Calculated properties

GGA-PBEsol run on Ti at the (10-13)[1-210] symmetric tilt grain boundary of hcp Ru, area per solute atom of 0.67 nm² (remark: the same calculation in r2SCAN missed its lab check) finished: segregation energy from a substitutional site in bulk Ru (negative if bound) (most stable site) = -0.44 eV